Simulation summary

## SnAsSe3 [R3m], sheet, 2 layers
HSE06+D3(BJ) results
work function: 5.19 eV

## orthorhombic La2CoPtGe4 [Amm2], (110) slab, 7.6-Å-thick slab
DFT-PBEsol results
work function: 3.80 eV

## Ru2RhAl3 [P-3m1], (10-10) surface, 7.3 Å film
DFT-HSE06 results
work function: 4.46 eV

## cubic NbMnRuIr [F-43m], (110) slab, 8.7-Å-thick slab
DFT-r2SCAN results
work function: 4.65 eV

## RhPt2B [Pmmn], (100) surface, 8.3 Å film
WC results
remark: doubtful: the cells may differ in a second way, such as a distortion that only some of them made, so their differences needn't come from the stated change
work function: 5.28 eV

## tetragonal CoPtCu2 [P4mm], (110) slab, 7.5-Å-thick slab
DFT-r2SCAN results
work function: 4.82 eV

## tetragonal MgPt2Al [I4/mmm], (100) slab, 8.2-Å-thick slab
DFT-r2SCAN results
work function: 4.50 eV

## Nb2RhCo [P4/mmm], (110) surface, 7.9 Å film
r2SCAN+rVV10 results
work function: 4.26 eV

## tetragonal Rh5Zn [P4/mmm], (101) slab, 5.2-Å-thick slab
r2SCAN+D3(BJ)-ATM results
work function: 4.71 eV

## Y3Sc2, (001)-cut slab, t_film ≈ 8 Å, surface ∥ parent {11-21}_hex, La replacing the outermost Sc
HSE12s results
work function: 2.80 eV

## tetragonal SrAu2Ge2 [P4/nmm], (110) slab, 6.7-Å-thick slab
DFT-r2SCAN results
work function: 3.95 eV

## trigonal Sc3Sb2S [P-3m1], (11-20) slab, 7.8-Å-thick slab
r2SCAN+SOC results
work function: 3.93 eV

## trigonal TaTi2C3 [P-3m1], (10-10) slab, 10.7-Å-thick slab
HSEsol results
work function: 4.24 eV

## orthorhombic Ni2InTe [Pbcm], (100) slab, 7.9-Å-thick slab
HSE12 results
work function: 4.47 eV

## monoclinic Zr2TiSe3Te3 [Cm], isolated sheet, 2-layer slab
MS0 results
work function: 5.00 eV

## tetragonal TiRuPtAl [P4mm], (110) slab, 8.9-Å-thick slab
DFT-r2SCAN results
work function: 4.59 eV

## Ir4Zn5, (110)-cut slab, t_film ≈ 11 Å, surface ∥ parent {100}_cubic, outermost Zn → Cd
DFT-r2SCAN results
work function: 4.81 eV

## W3Te4 [R-3], (0001) surface, 7.8 Å film
DFT-PBEsol results
remark: doubtful
work function: 4.50 eV

## tetragonal Au3Cu2 [I4/mmm], (110) slab, 6.0-Å-thick slab
DFT-HSE06 results
remark: doubtful
work function: 4.87 eV

## tetragonal ordered ScSe0.8S0.2 [I4/m], (100) slab, 8.5-Å-thick slab
DFT-HSE06 results
work function: 2.73 eV

## orthorhombic CaAs2 [Pnma], (010) slab, 5.7-Å-thick slab
mTASK results
remark: doubtful
work function: 3.65 eV

## orthorhombic La2RhSn4 [Amm2], (110) slab, 8.1-Å-thick slab
DFT (LDA) results
work function: 3.81 eV

## ZrAuCu [P-6m2], (11-20) surface, 6.7 Å film
r2SCAN+SOC results
work function: 4.42 eV

## cubic AuCuSi [F-43m], (110) slab, 10.1-Å-thick slab
DFT (LDA) results
work function: 4.94 eV